We ran DFT-r2SCAN on CsK$_{2}$LuNb$_{2}$O$_{8}$ in #147 and found that its in-plane strain for the best match to a 4H-SiC(0001) substrate without symmetry breaking is 0.7 %, its MCIA on 4H-SiC(0001) (mismatch ≤ 2%) is 33 Å², its epitaxial strain on 4H-SiC(0001) at the optimal symmetry-conserving simple lattice match is 0.7 % and its strain ε of the best simple epitaxial fit to 4H-SiC(0001) is 0.7 %.